First-principles data

transition-state theory on rev-vdW-DF2//r²SCAN+rVV10 gives the reaction Si (adatom) + Ge (top layer) → Si (top layer) + Ge (adatom) (an adatom's exchange into the top layer) on clean Ge(001)-(2×1) (2.56 nm² simulation cell) (remark: not checked against measurements) a log10 of the rate constant of crossing the barrier in s⁻¹ (300 °C) of 7.6, a log10 of the rate constant of crossing the barrier in s⁻¹ (400 °C) of 8.4 and a log10 of the rate constant of crossing the barrier in s⁻¹ (500 °C) of 9.0.

transition-state theory on HSE06-D3(BJ)//r²SCAN+rVV10 gives the reaction PH2C(CH3)3(g) → PHC(CH3)3* + H* (dissociative adsorption) at two bonded surface atoms (bare Si and bare Si) on otherwise H-terminated Si(110) (1.25 nm² simulation cell) (remark: r2SCAN+rVV10 missed its lab check on barriers) a log10 of the rate constant of crossing the barrier in s⁻¹ (from the adsorbed state, 400 °C) of 7.3, a log10 of the rate constant of crossing the barrier in s⁻¹ (from the adsorbed state, 600 °C) of 8.7, a log10 of the rate constant of crossing the barrier in s⁻¹ (from the adsorbed state, 800 °C) of 9.5 and a log10 of the rate constant of crossing the barrier in s⁻¹ (from the adsorbed state, 1000 °C) of 10.1.

transition-state theory on ωB97M-V//r²SCAN+rVV10 with a CCSD(T) cluster correction predicts that the reaction O-H* + SiMe3Cl + H2O → O-SiMe3* + HCl + H2O (first ligand exchange) on SiO₂(101) surface (α-cristobalite) bearing 4.9 OH/nm² as single silanols (1.63 nm² simulation cell) (remark: r2SCAN+rVV10 missed its lab check on barriers) has a log10 of the rate constant of crossing the barrier in s⁻¹ (from the adsorbed state, 100 °C) of -6.3, a log10 of the rate constant of crossing the barrier in s⁻¹ (from the adsorbed state, 200 °C) of -2.7, a log10 of the rate constant of crossing the barrier in s⁻¹ (from the adsorbed state, 300 °C) of -0.3 and a log10 of the rate constant of crossing the barrier in s⁻¹ (from the adsorbed state, 400 °C) of 1.3.